Calculations on CrF3 in R-3c with AM05 yield a calculated E_g (direct) of 1.47 eV.